When a substitutional iron impurity at the indium site (FeIn) in ZnInGaO4 (R3m) (ordered model, charge +2, 3 unpaired electrons, no free-carrier scattering, 1e20 defects/cm³) is calculated with HSE06 (partly with r2SCAN force constants) + T-matrix and Boltzmann transport (remark: the same calculation in r2SCAN missed its lab check on dopants that give free carriers; leaves out scattering by the defect's spin or reorientation; the change in the bonds probably reaches beyond the atoms calculated; the real, disordered material conducts heat much less well), the average defect scattering rate of 3 THz phonons from mass contrast alone is 11 ns⁻¹. We ran PBEsol (partly with r2SCAN force constants) + T-matrix and Boltzmann transport on As on O's site in monoclinic HfO2 (P21/c) (threefold O site, charge +5, As relaxed off the site, like an interstitial beside a vacancy, no free-carrier scattering, 1e20 defects/cm³) (remark: the same calculation in r2SCAN missed its lab check on dopants that give free carriers; the host's anharmonic force constants fit less well than usual) and found that its average defect scattering rate of 1.5 THz phonons from mass contrast alone is 0.19 ns⁻¹, its average defect scattering rate of 2 THz phonons from mass contrast alone is 0.82 ns⁻¹, its average defect scattering rate of 3 THz phonons from mass contrast alone is 21 ns⁻¹, its average defect scattering rate of 4 THz phonons from mass contrast alone is 13 ns⁻¹, its average defect scattering rate of 6 THz phonons from mass contrast alone is 26 ns⁻¹ and its average defect scattering rate of 8 THz phonons from mass contrast alone is 45 ns⁻¹. When Cu on B's site in zinc-blende BN (charge -1, 1 unpaired electron, no free-carrier scattering, 1e20 defects/cm³) is calculated with HSE06 (partly with r2SCAN force constants) + T-matrix and Boltzmann transport (remark: the same calculation in r2SCAN missed its lab check on dopants that give free carriers; leaves out scattering by the defect's spin or reorientation; rough, as its electronic state depends on the k-points; the force constants are rough), the average defect scattering rate of 3 THz phonons from mass contrast alone is 0.46 ns⁻¹, the average defect scattering rate of 4 THz phonons from mass contrast alone is 1.8 ns⁻¹, the average defect scattering rate of 6 THz phonons from mass contrast alone is 18 ns⁻¹, the average defect scattering rate of 8 THz phonons from mass contrast alone is 210 ns⁻¹, the average defect scattering rate of 12 THz phonons from mass contrast alone is 140 ns⁻¹ and the average defect scattering rate of 16 THz phonons from mass contrast alone is 68 ns⁻¹. We ran HSE06 (partly with r2SCAN force constants) + T-matrix and Boltzmann transport on a substitutional cerium impurity at the aluminum site (CeAl) in AlN (neutral, 1 unpaired electron, 1e20 defects/cm³) (remark: the same calculation in r2SCAN missed its lab check; leaves out scattering by the defect's spin or reorientation) and found that its average defect scattering rate of 2 THz phonons from mass contrast alone is 3.2 ns⁻¹, its average defect scattering rate of 3 THz phonons from mass contrast alone is 35 ns⁻¹, its average defect scattering rate of 4 THz phonons from mass contrast alone is 350 ns⁻¹, its average defect scattering rate of 6 THz phonons from mass contrast alone is 110 ns⁻¹, its average defect scattering rate of 8 THz phonons from mass contrast alone is 59 ns⁻¹ and its average defect scattering rate of 12 THz phonons from mass contrast alone is 72 ns⁻¹.